formula	space group	case	method	result
TiTaSi4	C2	W substituting for Ta, 1 in 5	PBE	average DOS within approximately ±0.4 eV of the Fermi level 0.419 states/eV per atom
orthorhombic Ti₂CN	Pmmn, orthorhombic	neutral interstitial hydrogen, supercell of 32 atoms	r2SCAN+rVV10	average DOS within approximately ±0.4 eV of the Fermi level 0.289 states/eV per atom
rock salt vanadium carbide	Fm-3m, cubic	nitrogen replacing carbon, substitution level 1/16	LDA	average DOS within approximately ±0.4 eV of the Fermi level 0.529 states/eV per atom
hexagonal manganese diboride	P6/mmm, hexagonal	neutral missing boron atom, supercell of 24 atoms	PBE	average DOS within approximately ±0.4 eV of the Fermi level 0.327 states/eV per atom; net magnetic moment of the simulation cell (spin only) 0.001 Bohr magnetons; largest atomic spin magnetic moment 2.121 Bohr magnetons
ZrTa5C6	P-3m1	N substituting for C (site 1 of 3), 1 in 24	PBEsol	average DOS within approximately ±0.4 eV of the Fermi level 0.301 states/eV per atom
orthorhombic TiNiSi₂	Pmmm, orthorhombic	tantalum replacing titanium, doped with 25% tantalum and biaxially strained by +1.5% in the (010) plane (tetragonal {110})	AM05	average DOS within approximately ±0.4 eV of the Fermi level 0.502 states/eV per atom
hexagonal close-packed zirconium	-	neutral vacancy, supercell of 36 atoms	PBEsol	average DOS within approximately ±0.4 eV of the Fermi level 1.111 states/eV per atom
monoclinic TaTiW₂	P2/m, monoclinic	bismuth replacing tungsten, doped with 6.25% bismuth	r²SCAN	average DOS within approximately ±0.4 eV of the Fermi level 0.938 states/eV per atom
hexagonal W₅Ge₃	P6₃/mcm, hexagonal	neutral tungsten antisite on the germanium site, supercell of 32 atoms	PBEsol	average DOS within approximately ±0.4 eV of the Fermi level 0.646 states/eV per atom
hexagonal NbWS₂Se₂	P-6m2, hexagonal	iodine replacing sulfur, substitution level 1/8	PBEsol	average DOS within approximately ±0.4 eV of the Fermi level 0.407 states/eV per atom
full-Heusler LiIrGa₂	-	tin replacing gallium, substitution level 1/16	PBEsol	average DOS within approximately ±0.4 eV of the Fermi level 0.385 states/eV per atom
hexagonal WVSe₄	P-6m2, hexagonal	neutral vanadium antisite on the tungsten site, supercell of 24 atoms	PBE+D3(BJ)	average DOS within approximately ±0.4 eV of the Fermi level 0.416 states/eV per atom; spin polarization near the Fermi level -13.97 %; net magnetic moment of the simulation cell (spin only) 3.347 Bohr magnetons; largest atomic spin magnetic moment 0.852 Bohr magnetons
trigonal NbWMo₂S₈	P3m1, trigonal	bismuth replacing molybdenum (site 2 of 2), substitution level 1/6	LDA	average DOS within approximately ±0.4 eV of the Fermi level 0.281 states/eV per atom
monoclinic Sn₂Cu₅Te₇	C2, monoclinic	indium replacing copper (site 2 of 3), doped with 20% indium	PBEsol	average DOS within approximately ±0.4 eV of the Fermi level 0.321 states/eV per atom
rock salt hafnium nitride	-	carbon replacing nitrogen, substitution level 1/16	r²SCAN	average DOS within approximately ±0.4 eV of the Fermi level 0.281 states/eV per atom
rhombohedral Hf₂ZrTi₂N₅	R-3m, rhombohedral	carbon replacing nitrogen (next to 6 Hf), doped with 5% carbon	SCAN	average DOS within approximately ±0.4 eV of the Fermi level 0.338 states/eV per atom